First-principles data

DFT (r2SCAN) gives PtTi₂Cu₈ in C2/m a magnetic moment of 0.12 μB/atom. DFT (PBEsol) predicts that the PdPt₄Fe₅(110) surface in P4/mmm (5.7-Å-thick slab) has a magnetic moment of 1.75 μB/atom. HISS gives PtCo in P1̄ a magnetic moment of 1.26 μB/atom. As measured, PtCo (L1_0, P4/mmm) has a saturation moment per atom of 0.95 μB (sample only partially ordered, neutron diffraction). r²SCAN+rVV10 predicts that Cu4Ni2SiGeO10 in Cm has a magnetic moment of 0.44 μB/atom.